First-principles data

Crystal  System  Method  Remark  Stable defect charge at E_F − E_V = 0, with E_V that of a-InGaZnO4 [e]  Defect charge state with the Fermi level at the conduction band edge of amorphous InGaZnO4 [e]
an O vacancy near the interface of amorphous SiO2 on amorphous InGaZnO4  0.3 Å into the amorphous SiO2 from interface 1  TASK  one site in one model; shallow levels aren't counted; a nearby site is lower; a lower state of another sort isn't counted  2  0.00